{"compound": "Y3C2", "space_group": "P-3m1", "method": "DFT (r2SCAN)", "bulk modulus B [GPa]": 57}